According to r²SCAN with HSE06 band edges, the point defect Al$_{Zr}$ in zirconia (P4$_{2}$/nmc) (remark: the host's gap may be too narrow; the carriers probably lie mostly on the host's atoms; this method missed its lab check) has a transition level above valence band (+3/+1) of 1.41 eV and a transition level below conduction band (+3/+1) of 4.30 eV.
At the DD-RSH-CAM level, the point defect Ti$_{Bi}$ in rhombohedral bismuth selenide (R$\bar{3}$m) (remark: spin-orbit coupling matters here, and is left out; less sure for a partly filled d or f shell; this method missed its lab check) shows a transition level above valence band (+1/0) of 0.27 eV and a transition level below conduction band (+1/0) of 0.48 eV.
At the r2SCAN level, Ca on Al's site next to interstitial Cu in α-Al2O3 (R-3c) (in its lowest form at each charge) (remark: not checked against measurements) shows a transition level above valence band (+1/0) of 2.39 eV, a pressure coefficient of the transition level's height above the valence band (+1/0) of -8 meV/GPa and a pressure coefficient of the transition level's depth below the conduction band (+1/0) of 57 meV/GPa.
At the G0W0@r²SCAN + r²SCAN relaxation energies level, Ti on La's site in rhombohedral LaAlO3 (R-3c) (remark: less sure for a partly filled d or f shell; r2SCAN misplaces the host's 4f levels; the host's gap may be too narrow; not converged with the cell's size; not checked against measurements) shows a transition level above valence band (+1/0) of 2.56 eV.
At the DD-RSH-CAM level, the point defect Pt$_{Zr}$ in ordered Hf$_{0.5}$Zr$_{0.5}$O$_{2}$ (P2$_{1}$) (an ordered alloy) (remark: spin-orbit coupling matters here, and is left out; less sure for a partly filled d or f shell; the carriers may be the host's own; a charge may not be stable) shows a transition level above valence band (+3/+1) of 1.44 eV and a transition level below conduction band (+3/+1) of 5.28 eV.
According to r2SCAN, the N$_{C}$-O$_{C}$ complex in 4H-silicon carbide (P6$_{3}$mc) (on the hexagonal site of C and the hexagonal site of C, net spin 0 μB at charge +3 and 1 μB at charge +2) (remark: the pair isn't bound at some charges; this method missed its lab check) has a transition level above valence band (+3/+2) of 1.23 eV and a transition level below conduction band (+3/+2) of 1.37 eV.
At the HSE06 level, Al on Si's site next to Pt on Si's site in diamond cubic Si (Fd-3m) (net spin 0 μB at charge +1 and 1 μB at charge 0) shows a transition level above valence band (+1/0) of 0.34 eV and a transition level below conduction band (+1/0) of 0.80 eV.
According to HSE06, the point defect Au$_{i}$ in α-arsenic triselenide (remark: a lower state may be missing; spin-orbit coupling matters here, and is left out; less sure for a partly filled d or f shell; this method missed its lab check) has a transition level above valence band (+1/-1) of 1.57 eV and a transition level below conduction band (+1/-1) of 0.47 eV.
At the DD-r²SCAN level, the Mg$_{Al}$-Mg$_{Al}$ complex in w-aluminum nitride (in its lowest form at each charge) (remark: not checked against measurements) shows a transition level above valence band (0/-1) of 0.97 eV, a pressure coefficient of the transition level's height above the valence band (0/-1) of -4 meV/GPa and a pressure coefficient of the transition level's depth below the conduction band (0/-1) of 48 meV/GPa.
According to HSE06, the point defect As$_{i}$ in galena (lead sulfide) (Fm$\bar{3}$m) (remark: a lower state may be missing; spin-orbit coupling matters here, and is left out; this method missed its lab check) has a transition level above valence band (+1/-1) of 0.45 eV and a transition level below conduction band (+1/-1) of 0.35 eV.
According to PBEsol on r²SCAN geometries, interstitially incorporated W in amorphous Zr$_{2}$Al$_{2}$O$_{7}$ (mean over cells' lowest sites) (remark: not checked against measurements; a learned potential made the glass) has a transition level above valence band (+6/+5) of 1.75 eV, a transition level above valence band (+5/+3) of 1.99 eV, a transition level above valence band (+3/+2) of 2.28 eV and a transition level above valence band (+2/+1) of 2.66 eV.
According to DD-RSH-CAM, the point defect N$_{i}$ in zircon-type ZrSiO$_{4}$ (remark: a lower state may be missing; this method missed its lab check) has a transition level above valence band (0/-1) of 4.13 eV and a transition level below conduction band (0/-1) of 3.87 eV.